## AlN (aluminum nitride), platinum on the aluminum site (PtAl), M_tot = 2 μ_B at q = -1, M_tot = 1 μ_B at q = -2
hybrid DFT (HSE06) results
remark: such energies were too low in their lab check
vertical transition energy for radiative electron capture, initial charge state -1: 1.25 eV
E_abs for electron photoemission to the conduction band from q = -2 (vertical): 2.85 eV
photon energy of vertical emission on hole capture at charge -2, if radiative: 2.75 eV
optical ionization energy (vertical) for hole detrapping from charge -1: 4.35 eV

## diamond cubic Si [Fd-3m], Ir on Si's site, net spin 0 μB at charge +1 and 1 μB at charge 0
hybrid DFT (HSE06) results
remark: such energies were too low in their lab check
vertical transition energy for radiative electron capture, initial charge state +1: 0.39 eV
E_abs for electron photoemission to the conduction band from q = 0 (vertical): 0.69 eV
photon energy of vertical emission on hole capture at charge 0, if radiative: 0.45 eV
optical ionization energy (vertical) for hole detrapping from charge +1: 0.75 eV